Computed values

SnS-type Janus monolayer Pb2SSe having Pb–S atoms on the top face and Pb–Se atoms on the bottom face (relaxed from a polar start) was studied in r²SCAN+rVV10 (remark: not checked against measurements), where its shortest Pb–S bond length for 5-coordinate Pb equals 2.68 angstrom, its largest Pb-S separation within the 5-atom coordination shell of Pb equals 3.19 angstrom, its shortest Pb–Se bond length for 5-coordinate Pb equals 2.78 angstrom and its largest Pb-Se separation within the 5-atom coordination shell of Pb equals 3.08 angstrom.